First-principles data

We ran optB88-vdW on Pt2Te2Se5S3 in P1 (remark: doubtful: it includes the strain energy of another functional's geometry) and found that its formation energy from the elements is -0.2 eV/atom.

When YCu2Zn in Pnma is calculated with DFT (PBEsol), the formation energy from the elements is -0.3 eV/atom.

When Be2Si2PAs3 in C2 is calculated with DFT (r2SCAN), the formation energy from the elements is -0.3 eV/atom.

We ran DFT-LDA on MgHg2SSe2 in Cmc21 (remark: doubtful: it includes the strain energy of another functional's geometry) and found that its formation energy from the elements is -0.6 eV/atom.

We ran DFT-LDA on AgCuNiSn in R-3m (remark: doubtful: it includes the strain energy of another functional's geometry) and found that its formation energy from the elements is 0.0 eV/atom.

We ran DFT-LDA on SrNi4Cu8 in I4/mmm (remark: doubtful: it includes the strain energy of another functional's geometry) and found that its formation energy from the elements is 0.0 eV/atom.

When InGa5Al2N4P4 in P1 is calculated with DFT (PBEsol) (remark: doubtful: it relaxed to a cell whose proportions differ from the given one's by over 8%), the formation energy from the elements is -0.3 eV/atom.

We ran hybrid DFT (HSE06) on Hf2RuRh in P4/mmm (remark: doubtful: it includes the strain energy of another functional's geometry) and found that its formation energy from the elements is -1.0 eV/atom.

We ran hybrid DFT (HSE06) on BiLaO3 in R3c and found that its formation energy from the elements is -2.4 eV/atom.

We ran rMS-RPBEl on Li2MgIn in Fm-3m (remark: doubtful: it includes the strain energy of another functional's geometry) and found that its formation energy from the elements is -0.2 eV/atom.

We ran DFT (PBEsol) on Sr2CaYMg8Pt4 in Cm and found that its formation energy from the elements is -0.6 eV/atom.

We ran DFT (r2SCAN) on Zr3TiMo4Ge4 in Pm and found that its formation energy from the elements is -0.6 eV/atom.